Calculated properties

- In4Te2SeS (space group R3m), Cl substituting for Te (site 2 of 2), 1 in 8: LDA (remark: doubtful: it includes the strain energy of another functional's geometry) energy of substitution -0.38 eV
- Al3Ga4CuLa2 (space group C222, No. 21), point defect Fe_Al (5-fold site), 1 out of 9: PBEsol energy of substitution 0.40 eV
- Pt5NiGeSi2 (space group Amm2), (010) surface, 5.8 Å film: r²SCAN+rVV10 work function φ 5.28 eV
- (11-20) RhTi2N surface (space group R-3m, No. 166), 7.3 Å thick film: PBEsol mean density of states in a window of roughly ±0.2 eV centred on EF 0.864 states/eV per atom
- Rh2IrTi3 (space group P4/mmm, No. 123), vanadium substituting for Ti (next to 8 Rh and 4 Ti), 1 out of 12: HSE06 mean density of states in a window of roughly ±0.4 eV centred on EF 0.565 states/eV per atom, spin polarisation in the vicinity of the Fermi level 6.58 %, highest spin magnetic moment among all atomic sites 2.167 Bohr magnetons
- MgTiAuAg (space group F-43m), Cu substituting for Ag, 1 in 8: PBEsol mean density of states in a window of roughly ±0.4 eV centred on EF 0.605 states/eV per atom
- rock-salt ZrC (space group Fm-3m, No. 225), point defect Mo_Zr, 1 out of 16: OFR2 (remark: doubtful: it includes the strain energy of another functional's geometry) energy of substitution 2.07 eV
- (010) AgH3NBr surface (space group P2_1/m, No. 11), 14.8 Å thick film: r2SCAN ionisation energy 5.42 eV
- (11-20) ZnSiO3 surface (space group R3m, No. 160), 9.4 Å thick film: HSE06 calculated electronic band gap 4.59 eV
- BiTiSe2 (space group P-6m2, No. 187): SevenNet-l3i5 (machine-learned potential) E_f -0.82 eV/atom
- (100) CuPd2La2 surface (space group Immm, No. 71), 4.5 Å thick film: HSE06 (remark: doubtful: it includes the strain energy of another functional's geometry) γ_surf 0.96 J/m2
- (010) Sn2Ni3Cu2 surface (space group Cm, No. 8), 5.8 Å thick film: HSE06 calculated electronic band gap 0.00 eV
- (010) ordered InP0.8Sb0.2 surface (space group Imm2, No. 44), 10.6 Å thick film: MACE-MPA-0 (machine-learned potential) γ_surf 0.51 J/m2
- Ca2RhN2 (space group I4/mmm), neutral H interstitial, 25-atom cell: TM mean density of states in a window of roughly ±0.4 eV centred on EF 0.634 states/eV per atom
- Zn5HgS5Se (space group P3m1, No. 156), point defect Te_S (site 5 of 5), 1 out of 20: rev-vdW-DF2 calculated largest energy gap near the Fermi level 0.882 eV, calculated ε(lowest unoccupied) − ε(highest occupied) 0.882 eV
- Mn2CoIn (space group F-43m), neutral In-on-Mn antisite (next to 4 Co and 4 Mn), 32-atom cell, from the pure elements: r2SCAN (remark: doubtful: the run may have ended in a false, metastable or unconverged electronic or spin state) formation energy E_f 3.72 eV